Calculated properties

| Compound | Symmetry | Case | Method | Result |
|---|---|---|---|---|
| Nb2W2Mo3 | #12 | (100) facet, t_film = 14.9 Å | LDA | DOS within ~0.2 eV of EF 0.728 states/eV per atom |
| Cu3Au-type TiPt3 | - | - | TPSS | computed VBM–CBM gap 0.00 eV |
| LaCo3Rh2 | #65 | - | PBEsol+DMFT | computed VBM–CBM gap 0.00 eV |
| ordered Cd0.4Zn0.6S0.8Se0.2 | #44 | (100) facet, t_film = 7.9 Å | HSE06 | VBM depth below vacuum 6.50 eV |